Simulation summary

crystal, symmetry, system, functional, E_surf [J m-2]
Mg2Rh3Bi, P-3m1, (0001) surface plane, r²SCAN, 1.38
Ta3V7Si6, Cm, (11-3) surface plane, r²SCAN, 2.66
C6Te2F12, P21/c, (11-1) surface, r²SCAN+rVV10, 0.12
CaFe2O4-type BaDy2O4, -, (100) surface plane, r²SCAN, 0.98
HfPdCuIn, F-43m, (110) surface plane, r²SCAN, 1.61
Sr3Rh4Sn4, I-43m, (211) surface plane, r²SCAN, 1.05
ZrMoN, P4/nmm, (001) surface, r²SCAN+rVV10, 1.79
α-Nb2C, Pnma, (101) surface plane, r²SCAN, 2.89
Pd2BiTe, P-6m2, (11-20) surface, r²SCAN+rVV10, 0.87
ZrAsTe, Immm, (011) surface, r²SCAN+rVV10, 0.54
Fe6Ga2B, P-62m, (21-30) surface plane, r²SCAN, 2.03
Cu2BeSiSe4, I-42m, (103) surface, r²SCAN, 0.50